compound  system  theory  remark  nearest-neighbour distance from K [angstrom]
interstitial K in amorphous WO3  defect charge +1, energetically preferred site of each cell, arithmetic mean over cells  r2SCAN  this method missed its lab check; a learned potential made the glass  2.63
interstitial K in amorphous TiSi2O6  defect charge +1, energetically preferred site of each cell, arithmetic mean over cells  r2SCAN  this method missed its lab check; a learned potential made the glass  2.79